First-principles data

ScAlO3 (R-3)
functional: r2SCAN
E_f: -3.51 eV/atom

spinel Y2MgS4 (Fd-3m)
functional: HSE06
magnetic moment per atom: 0.00 μB per atom

Cd4ZnTe5 (I-4)
functional: r2SCAN+rVV10
average surface energy of the equilibrium crystal shape: 0.38 J/m²
surface area fraction of the dominant form on the equilibrium crystal shape: 67 %
flatness of the minimum-surface-energy crystal shape: 1
elongation of the Wulff shape: 1.002
sphericity of the Wulff shape: 0.90
energy of formation of a 5 nm nanocrystal: -0.412 eV/atom

Sc4N (C2/c), (110) surface
functional: r2SCAN
WF: 3.24 eV

(010) CaSn surface (Cmcm)
functional: r2SCAN
remark: on (010), N next to Ca, H to Ca and Sn
dissociation barrier of adsorbed NH3 (r2SCAN): 1.33 eV
activation barrier Ea for dissociative adsorption of NH3(g) calculated with the r2SCAN functional: 0.55 eV
r²SCAN transition state energy for dissociative chemisorption of NH3: 0.547 eV

(10-11) Pr2Co14Al3 surface (R-3m)
functional: r2SCAN
WF: 3.58 eV

pyroxene-type BiGaO3
functional: an optimally tuned hybrid (PBE-based, with a spin-orbit correction)
computed band gap indirectness (E_dir − Eg) from the optimally tuned hybrid: 0.06 eV

MgSb4O8 (P1)
functional: r2SCAN
ρ_calc: 5.11 g/cm³
decomposition energy (negative if stable): 190 meV per atom
E_coh per atom: 4.20 eV/atom